At the DFT-r2SCAN level, cubic La21Fe8C12Bi7 (Fm-3m, no. 225) shows a density of states at the Fermi level with spin-orbit coupling of 0.48 per eV per atom.
According to DFT-r2SCAN, AgInSn2 (R3m) has a density of states at the Fermi level with spin-orbit coupling of 0.45 per eV per atom.
According to DFT-r2SCAN, MoNiPt6 (C2/m) has a density of states at the Fermi level with spin-orbit coupling of 0.86 per eV per atom.
At the DFT-r2SCAN level, Mn3Rh4Sb (I4/mmm) shows a density of states at the Fermi level with spin-orbit coupling of 0.20 per eV per atom.
According to r2SCAN+rVV10, monoclinic CuAgGa2Po2Se2 (C2, no. 5) has a density of states at the Fermi level with spin-orbit coupling of 0.00 per eV per atom.
At the DFT-r2SCAN level, hexagonal Sc5Pt9Ge7 (P-6, no. 174) shows a density of states at the Fermi level with spin-orbit coupling of 0.19 per eV per atom.
At the r2SCAN+rVV10 level, tetragonal Ba2MnPd3Sb4 (P-4m2, no. 115) shows a density of states at the Fermi level with spin-orbit coupling of 0.38 per eV per atom.
At the DFT-r2SCAN level, IrCu4Zn5 (P4/mmm) shows a density of states at the Fermi level with spin-orbit coupling of 0.25 per eV per atom and an atomisation energy per atom including spin-orbit effects of 3.07 eV atom⁻¹.
At the DFT-r2SCAN level, hexagonal Pa2ZnSi3 (P-6m2, no. 187) shows a density of states at the Fermi level with spin-orbit coupling of 1.01 per eV per atom.
At the DFT-r2SCAN level, Fr2Tl3Pb (C2/c) shows a density of states at the Fermi level with spin-orbit coupling of 0.58 per eV per atom.
At the DFT-r2SCAN level, monoclinic Mg3PtBi (P21/m, no. 11) shows a density of states at the Fermi level with spin-orbit coupling of 0.26 per eV per atom.
According to DFT-r2SCAN, monoclinic BaPdSn (P21/c, no. 14) has a density of states at the Fermi level with spin-orbit coupling of 0.23 per eV per atom.